InAlP2 in I-42d
functional: a search for surface states (r²SCAN)
remark: may differ on a face or cut of like energy
surface band gap (semilocal DFT): 1.68 eV

Tm3As2S in Immm
functional: r²SCAN
remark: 100% if the elements aren't told apart
percentage of total facet area from the dominant form in the equilibrium morphology: 67 %

ordered Ge0.5Si0.5S2 in I-4, Cu_i center
functional: r²SCAN
difference in total cell magnetic moment (with minus without one interstitial Cu atom): 0.00 μ_B

lithiowodginite (LiTa3O8)
functional: HSE06
formation enthalpy: -2.89 eV per atom